First-principles data

When the reaction CH3N(CH3)CH2CH(O)N(CH3)CH3* → CH3N(CH3)CH2CHN(CH3)CH3* + O* on Co(0001) is calculated with harmonic transition-state theory on r²SCAN+rVV10//rev-vdW-DF2 (remark: the same calculation in rev-vdW-DF2 missed its lab check on barriers), the log10 of the forward rate constant in s⁻¹ (200 °C) is 5.3, the log10 of the forward rate constant in s⁻¹ (300 °C) is 6.8, the log10 of the forward rate constant in s⁻¹ (400 °C) is 7.8 and the log10 of the backward rate constant in s⁻¹ (300 °C, per site at unit coverages) is 5.2.
We ran harmonic transition-state theory on optB88-vdW//rev-vdW-DF2 on the reaction Ti(N(CH3)2)2Cl2* → Ti(N(CH3)2)2Cl* + Cl* on Al-terminated Al3Ti(110) precovered with 5.0 C2H5 per nm² (1.4 nm² cell) (remark: the same calculation in rev-vdW-DF2 missed its lab check on clean surfaces' barriers; only an estimate, as no saddle converged; may be too fast, as any rise to the separated fragments isn't counted) and found that its log10 of the forward rate constant in s⁻¹ (200 °C) is 0.5, its log10 of the forward rate constant in s⁻¹ (300 °C) is 2.3, its log10 of the forward rate constant in s⁻¹ (400 °C) is 3.6 and its log10 of the reaction probability per collision from the gas (300 °C, if the layer doesn't block it) is -9.6.
When the reaction CH3CH(CH3)OH* → CH3CH(CH2)OH* + H* on Ir(111) precovered with 1.9 (Cp) per nm² (1.61 nm² cell) is calculated with harmonic transition-state theory on RPBE//rev-vdW-DF2 (remark: the layer has a lower arrangement that the search missed; may be too fast, as any rise to the separated fragments isn't counted; the reactant is unbound in this method, so this means little), the log10 of the forward rate constant in s⁻¹ (200 °C) is 1.0, the log10 of the forward rate constant in s⁻¹ (300 °C) is 2.9 and the log10 of the forward rate constant in s⁻¹ (400 °C) is 4.3.
When the elementary step SiH3N(CH3)2* → SiH2N(CH3)2* + H* on CoSi(100) (Co/Si termination, N(CH3)2 precoverage 3.4 nm⁻²) (lateral cell area: 1.17 nm²) is calculated with harmonic transition-state theory on rev-vdW-DF2 (remark: this method missed its lab check on clean surfaces' barriers; the layer rearranges into a higher form than its reference, and a lower one may exist; it may split as it lands; may be too fast, as any rise to the separated fragments isn't counted), the log10 of the forward rate constant in s⁻¹ (200 °C) is 13.0, the log10 of the forward rate constant in s⁻¹ (300 °C) is 13.0 and the log10 of the forward rate constant in s⁻¹ (400 °C) is 13.1.
We ran harmonic transition-state theory on rev-vdW-DF2 on the reaction Ru(cymene)(chd)* + O* → Ru(chd)* + cyclo[C(CH(CH3)2)CH(O)CHC(CH3)CHCH]* on Ru(0001) precovered with 5.0 O per nm² (1.59 nm² cell, chd: 1,3-cyclohexadiene, cymene: p-cymene) (remark: this method missed its lab check on clean surfaces' barriers; only an estimate, as no saddle converged; may be too fast, as any rise to the separated fragments isn't counted) and found that its log10 of the forward rate constant in s⁻¹ (200 °C, per site at unit coverages) is -4.9, its log10 of the forward rate constant in s⁻¹ (300 °C, per site at unit coverages) is -1.9 and its log10 of the forward rate constant in s⁻¹ (400 °C, per site at unit coverages) is 0.2.
When dissociation of adsorbed CHCHNH2 into CHCHNH* and H* on Al-terminated Ni2Al3(10-11) is calculated with harmonic transition-state theory on optB88-vdW//rev-vdW-DF2 (remark: the same calculation in rev-vdW-DF2 missed its lab check on barriers), the log10 of the forward rate constant in s⁻¹ (200 °C) is 5.6, the log10 of the forward rate constant in s⁻¹ (300 °C) is 7.1, the log10 of the forward rate constant in s⁻¹ (400 °C) is 8.1 and the log10 of the backward rate constant in s⁻¹ (300 °C, per site at unit coverages) is -1.0.
When the reaction RuF2* → RuF* + F* on Al/Ru-terminated RuAl(110) is calculated with harmonic transition-state theory on rev-vdW-DF2 (remark: this method missed its lab check on barriers), the log10 of the forward rate constant in s⁻¹ (200 °C) is 7.0, the log10 of the forward rate constant in s⁻¹ (300 °C) is 8.2, the log10 of the forward rate constant in s⁻¹ (400 °C) is 9.0 and the log10 of the backward rate constant in s⁻¹ (300 °C, per site at unit coverages) is 5.5.
When HCOOH(ads) → HCO(ads) + OH(ads) on Rh(111) at an acac precoverage of 1.3 nm⁻² (1.57 nm² cell, acac: acetylacetonate) is calculated with harmonic transition-state theory on rev-vdW-DF2 (remark: this method missed its lab check on clean surfaces' barriers; the barrier may be too high, as the path starts above the reactants' lowest state), the log10 of the forward rate constant in s⁻¹ (200 °C) is 6.3, the log10 of the forward rate constant in s⁻¹ (300 °C) is 7.3, the log10 of the forward rate constant in s⁻¹ (400 °C) is 8.1 and the log10 of the backward rate constant in s⁻¹ (300 °C, per site at unit coverages) is 6.8.
We ran harmonic transition-state theory on RPBE//rev-vdW-DF2 on the reaction SiH3N(CH3)2* → SiH2N(CH3)2* + H* on Si-terminated TaSi2(10-12) precovered with 11.8 Si per nm² (1.53 nm² cell) (remark: the saddle has no imaginary mode on a rigid slab; may be too fast, as any rise to the separated fragments isn't counted) and found that its log10 of the forward rate constant in s⁻¹ (200 °C) is 3.8, its log10 of the forward rate constant in s⁻¹ (300 °C) is 5.2, its log10 of the forward rate constant in s⁻¹ (400 °C) is 6.1 and its log10 of the reaction probability per collision from the gas (300 °C) is -12.4.
We ran harmonic transition-state theory on optB88-vdW//rev-vdW-DF2 on the reaction C2H4* → 2 CH2* on Al/Cu-terminated θ-CuAl2(101) (remark: the same calculation in rev-vdW-DF2 missed its lab check on barriers; the saddle has no imaginary mode on a rigid slab) and found that its log10 of the forward rate constant in s⁻¹ (200 °C) is 3.3, its log10 of the forward rate constant in s⁻¹ (300 °C) is 5.0, its log10 of the forward rate constant in s⁻¹ (400 °C) is 6.2, its log10 of the backward rate constant in s⁻¹ (300 °C, per site at unit coverages) is 7.4 and its log10 of the reaction probability per collision from the gas (300 °C) is -6.9.
When the reaction SiH2I2* → SiHI2* + H* on Ru/Si-terminated CsCl-type RuSi(110) precovered with 14.4 Si per nm² (0.97 nm² cell) is calculated with harmonic transition-state theory on RPBE//rev-vdW-DF2 (remark: the surface itself rearranges; the reactant is unbound in this method, so this means little), the log10 of the forward rate constant in s⁻¹ (200 °C) is 6.1, the log10 of the forward rate constant in s⁻¹ (300 °C) is 7.2 and the log10 of the forward rate constant in s⁻¹ (400 °C) is 8.0.
When the reaction MoCp2Cl2* → Mo(cyclo[CCHCHCHCH])CpCl2* + H* on Mo(110) precovered with 3.4 C2H5 per nm² (lateral cell area: 1.75 nm²) is calculated with harmonic transition-state theory on optB88-vdW//rev-vdW-DF2 (remark: the same calculation in rev-vdW-DF2 missed its lab check on clean surfaces' barriers; an adsorbed state may be short-lived; it may split as it lands; may be too fast, as any rise to the separated fragments isn't counted; further bonds break past the saddle), the log10 of the forward rate constant in s⁻¹ (200 °C) is 13.0, the log10 of the forward rate constant in s⁻¹ (300 °C) is 13.1 and the log10 of the forward rate constant in s⁻¹ (400 °C) is 13.1.
When HI* + O* → OH* + I* on the Mo/Si-terminated (110) surface of tetragonal MoSi2 is calculated with harmonic transition-state theory on r²SCAN+rVV10//rev-vdW-DF2 (remark: the same calculation in rev-vdW-DF2 missed its lab check on barriers), the log10 of the forward rate constant in s⁻¹ (200 °C, per site at unit coverages) is 12.7, the log10 of the forward rate constant in s⁻¹ (300 °C, per site at unit coverages) is 12.6, the log10 of the forward rate constant in s⁻¹ (400 °C, per site at unit coverages) is 12.6 and the log10 of the backward rate constant in s⁻¹ (300 °C, per site at unit coverages) is 6.8.
We ran harmonic transition-state theory on RPBE//rev-vdW-DF2 on H loss from cyclo[CCHCHCHCH]* to the surface, giving cyclo[CCCHCHCH]* + H*, on Hf/N-terminated HfN(100) and found that its log10 of the forward rate constant in s⁻¹ (200 °C) is -4.3, its log10 of the forward rate constant in s⁻¹ (300 °C) is -1.4, its log10 of the forward rate constant in s⁻¹ (400 °C) is 0.7 and its log10 of the backward rate constant in s⁻¹ (300 °C, per site at unit coverages) is 2.8.
When the reaction TiCpCl3* → TiCpCl2* + Cl* on Si/Ti-terminated Ti5Si3(0001) is calculated with harmonic transition-state theory on optB88-vdW//rev-vdW-DF2 (remark: the same calculation in rev-vdW-DF2 missed its lab check on barriers; the program warned about an electronic state; the path may rise further; it probably has a faster way to split; only an estimate, as no saddle converged), the log10 of the forward rate constant in s⁻¹ (200 °C) is 12.2, the log10 of the forward rate constant in s⁻¹ (300 °C) is 12.2, the log10 of the forward rate constant in s⁻¹ (400 °C) is 12.2 and the log10 of the reaction probability per collision from the gas (300 °C) is 0.0.
When the reaction Al(CH3)2* + NiCl2* → Al(CH3)2Cl* + NiCl* on the Al-terminated NiAl(100) surface is calculated with harmonic transition-state theory on optB88-vdW//rev-vdW-DF2 (remark: the same calculation in rev-vdW-DF2 missed its lab check on barriers; close to its periodic image, so may depend on the cell's size; further bonds break past the saddle), the log10 of the forward rate constant in s⁻¹ (200 °C, per site at unit coverages) is 8.2, the log10 of the forward rate constant in s⁻¹ (300 °C, per site at unit coverages) is 9.0, the log10 of the forward rate constant in s⁻¹ (400 °C, per site at unit coverages) is 9.5 and the log10 of the backward rate constant in s⁻¹ (300 °C, per site at unit coverages) is 8.9.
When the aluminum–Br bond-breaking step Al(N(CH3)2)Br* → Al(N(CH3)2)* + Br* on the Al-terminated D023 ZrAl3(110) slab is calculated with harmonic transition-state theory on optB88-vdW//rev-vdW-DF2 (remark: the same calculation in rev-vdW-DF2 missed its lab check on barriers), the log10 of the forward rate constant in s⁻¹ (200 °C) is 7.0, the log10 of the forward rate constant in s⁻¹ (300 °C) is 8.0, the log10 of the forward rate constant in s⁻¹ (400 °C) is 8.7 and the log10 of the backward rate constant in s⁻¹ (300 °C, per site at unit coverages) is 11.5.
When the reaction Mo(NH3)(PF3)3* → Mo(PF3)3* + NH3* on Mo/N-terminated β-Mo2N(001) is calculated with harmonic transition-state theory on r²SCAN+rVV10//rev-vdW-DF2 (remark: the same calculation in rev-vdW-DF2 missed its lab check on barriers), the log10 of the forward rate constant in s⁻¹ (200 °C) is 13.0, the log10 of the forward rate constant in s⁻¹ (300 °C) is 13.1 and the log10 of the forward rate constant in s⁻¹ (400 °C) is 13.1.
When the reaction Ni(CH2CHCH2)(Cp)* → Ni(CH2CHCH2)* + (Cp)* on Ni/Si-terminated NiSi(111) precovered with 2.6 Si per nm² (1.16 nm² cell) is calculated with harmonic transition-state theory on RPBE//rev-vdW-DF2 (remark: DFT didn't follow the whole path; may be too fast, as any rise to the separated fragments isn't counted), the log10 of the forward rate constant in s⁻¹ (200 °C) is 2.3, the log10 of the forward rate constant in s⁻¹ (300 °C) is 4.3 and the log10 of the forward rate constant in s⁻¹ (400 °C) is 5.6.
When the reaction H2* + Cl* → HCl* + H* on Si-terminated Mo5Si3(110) is calculated with harmonic transition-state theory on RPBE//rev-vdW-DF2, the log10 of the forward rate constant in s⁻¹ (200 °C, per site at unit coverages) is -4.9, the log10 of the forward rate constant in s⁻¹ (300 °C, per site at unit coverages) is -2.4, the log10 of the forward rate constant in s⁻¹ (400 °C, per site at unit coverages) is -0.6 and the log10 of the backward rate constant in s⁻¹ (300 °C, per site at unit coverages) is 5.8.
When Ti(CH3)2* → Ti(CH3)* + CH3* on the Si-terminated C49-TiSi2(021) surface (a < c < b) is calculated with harmonic transition-state theory on rev-vdW-DF2 (remark: this method missed its lab check on barriers; a bond is so stretched that an adsorbate may be little more than its pieces), the log10 of the forward rate constant in s⁻¹ (200 °C) is 12.4, the log10 of the forward rate constant in s⁻¹ (300 °C) is 12.5 and the log10 of the forward rate constant in s⁻¹ (400 °C) is 12.5.
When SiH3CH3(ads) → CH3(ads) + SiH3(ads) on Mo3Si(110) (Si termination, F precoverage 17.7 nm⁻²) (lateral cell area: 1.35 nm²) is calculated with harmonic transition-state theory on rev-vdW-DF2 (remark: this method missed its lab check on clean surfaces' barriers; the surface itself rearranges; the layer rearranges into a higher form than its reference, and a lower one may exist; only an estimate, as no saddle converged), the log10 of the forward rate constant in s⁻¹ (200 °C) is -35.3, the log10 of the forward rate constant in s⁻¹ (300 °C) is -27.4, the log10 of the forward rate constant in s⁻¹ (400 °C) is -21.8, the log10 of the backward rate constant in s⁻¹ (300 °C, per site at unit coverages) is 1.9 and the log10 of the reaction probability per collision from the gas (300 °C, if the layer doesn't block it) is -40.2.
We ran harmonic transition-state theory on rev-vdW-DF2 on the surface reaction ScBr2* + H* → ScBr* + HBr* on ScSi(010) (setting c < a < b) with a mixed Sc/Si surface termination (remark: this method missed its lab check on barriers; no saddle, and the path may rise further) and found that its log10 of the forward rate constant in s⁻¹ (200 °C, per site at unit coverages) is -21.5, its log10 of the forward rate constant in s⁻¹ (300 °C, per site at unit coverages) is -15.3 and its log10 of the forward rate constant in s⁻¹ (400 °C, per site at unit coverages) is -10.8.
We ran harmonic transition-state theory on optB88-vdW//rev-vdW-DF2 on the reaction Cu(hfac)(vtms)* + O* → Cu(vtms)* + CF3C(O)2CHC(CF3)O* on Cu(111) (hfac: hexafluoroacetylacetonate, vtms: vinyltrimethylsilane, SiC5H12) (remark: the same calculation in rev-vdW-DF2 missed its lab check on barriers; only an estimate, as no saddle converged) and found that its log10 of the forward rate constant in s⁻¹ (200 °C, per site at unit coverages) is 3.6, its log10 of the forward rate constant in s⁻¹ (300 °C, per site at unit coverages) is 5.1, its log10 of the forward rate constant in s⁻¹ (400 °C, per site at unit coverages) is 6.1 and its log10 of the backward rate constant in s⁻¹ (300 °C, per site at unit coverages) is 8.6.